First-principles data

Task: estimate the GGA-PBEsol result for arsenic vacancies in zinc-blende AlAs (No. 216) (net charge +1 e) (remark: a lower structure may have been missed; this charge state may not be the stable one).
Answer: aluminum–vacancy separation for the 4 closest aluminum atoms 2.36 Å

Q: What does r²SCAN give for phosphorus vacancies in zinc-blende AlP (No. 216) (net charge +3 e) (remark: a lower structure may have been missed; this charge state may not be the stable one)?
A: The aluminum–vacancy separation for the 4 closest aluminum atoms is 2.95 Å.

Task: estimate the r²SCAN result for nitrogen vacancies in wurtzite AlN (No. 186) (net charge +1 e) (remark: a lower structure may have been missed; this charge state may not be the stable one).
Answer: aluminum–vacancy separation for the 3 closest aluminum atoms 1.94 Å and distance from the vacancy site to the 4th closest Al atom 2.00 Å

Q: What does r²SCAN give for oxygen vacancies in corundum (Al2O3) (neutral charge state) (remark: a lower structure may have been missed; this charge state may not be the stable one)?
A: The aluminum–vacancy separation for the 2 closest aluminum atoms is 1.76 Å and the distance from the vacancy site to the 3rd–4th closest Al atoms is 1.98 Å.